K<sub>4</sub>OBr<sub>2</sub> in #139, (100) face, thickness t = 7.7 Å | DFT-PBEsol | CBM depth below vacuum 1.7 eV
RhAsS in #198, (110) face, thickness t = 4.1 Å | SG4 (remark: doubtful: it includes the strain energy of another functional's geometry) | E<sub>surf</sub> 1.6 J/m²